formula  symmetry  case  theory  result
In2Ga3P5  R3m  Hg substituting for In (site 2 of 2), 25% Hg  PBE+D3(BJ)  calculated energy separation between the highest filled and lowest empty states 0.000 eV
CdHgTe2  P3m1  (11-20) surface, 11.5 Å film  DFT-PBEsol  ionization potential (IP) 5.14 eV
cubic Hf₄CN₃  Pm3̄m  -  optB86b-vdW  electronic DOS in a window of about ±0.4 eV centered on the Fermi energy 0.258 states/eV per atom; energy relative to the composition-weighted average of HfN and HfC in their Fm3̄m forms -46.02 meV/atom
wurtzite MgTe  P63mc  (10-10) surface, 4.0 Å film  WC  electron affinity (EA) 3.01 eV